First-principles data

We ran r2SCAN+rVV10 on O3 S1 (space group P21/c, no. 14) and found that its ρ is 2.62 g/cm^3, its energy above the lowest-energy combination of other phases is -205 meV/atom and its atomization energy per atom is 4.07 eV per atom. As measured, it has a density of 2.42 g/cm³ (asbestos-like form). As measured, O3 S1 (phase not stated) has a cohesive energy of 1480.8 kJ/mol (enthalpy of atomisation at 298.15 K).
We ran GGA-PBEsol on Cu2 Te3 Zr1 (space group C2/m, no. 12) and found that its ρ is 6.92 g/cm^3, its energy above the lowest-energy combination of other phases is -13 meV/atom and its density of states at the Fermi energy is 0.07 per eV per atom.
We ran r2SCAN meta-GGA on Al1 Sc3 Si2 (space group Cmcm, no. 63) and found that its ρ is 3.17 g/cm^3, its energy above the lowest-energy combination of other phases is 30 meV/atom, its atomization energy per atom is 4.90 eV per atom and its density of states at the Fermi energy is 0.55 per eV per atom.
We ran r2SCAN+U on NaV3O7 (space group C2) and found that its ρ is 3.44 g/cm^3 and its energy above the lowest-energy combination of other phases is 9 meV/atom.
We ran r2SCAN meta-GGA on GdMn6Ge6 (space group P6/mmm) and found that its ρ is 8.08 g/cm^3, its energy above the lowest-energy combination of other phases is 45 meV/atom, its atomization energy per atom is 3.86 eV per atom and its density of states at the Fermi energy is 0.30 per eV per atom.
We ran r2SCAN meta-GGA on wurtzite-derived BeSiN2 and found that its ρ is 3.24 g/cm^3, its energy above the lowest-energy combination of other phases is -145 meV/atom and its atomization energy per atom is 5.90 eV per atom. As measured, it has a density of 3.24 g/cm³ (298 K, X-ray).
When Cu2 Ge1 Mg1 Te4 (space group I-42m, no. 121) is calculated with r2SCAN+rVV10, the ρ is 5.44 g/cm^3, the energy above the lowest-energy combination of other phases is 31 meV/atom and the atomization energy per atom is 3.33 eV per atom.
We ran r2SCAN meta-GGA on Bi1 O3 Y1 (space group R3c, no. 161) and found that its ρ is 7.23 g/cm^3, its energy above the lowest-energy combination of other phases is 65 meV/atom and its atomization energy per atom is 5.52 eV per atom.